When a Si dangling bond (backed by three Si, a model of the Pb1 centre) with added CH3 near the interface of Si(001)/Si4O5N2 interface (1.1 Å deep in Si, measured from interface 2) is calculated with r2SCAN (remark: one site in one model; the site was built around H, so may be tight; a lower structure may be missing; its depth differs with its charge; not checked against measurements), the passivation reaction energy (negative if exothermic) exchanging atoms with graphite and H2 molecules (Fermi level at mid-gap of Si) is -0.52 eV and the ΔE_pass (from CH4, 1/2 H2 released, EF at Si midgap, negative if exothermic) is 0.72 eV.

We ran HISS on a Si dangling bond (backed by two Si and one O) with added CH3 near the interface of HfO2/SiO2 on Si(001) (0.5 Å deep in Si, interface 4, bottom Si(001)/SiO2 interface) (remark: one site in one model; the site was built around H, so may be tight; a lower structure may be missing; its depth differs with its charge; not checked against measurements) and found that its passivation reaction energy (negative if exothermic) exchanging atoms with graphite and H2 molecules (Fermi level at mid-gap of Si) is -2.49 eV and its ΔE_pass (from CH4, 1/2 H2 released, EF at Si midgap, negative if exothermic) is -1.04 eV.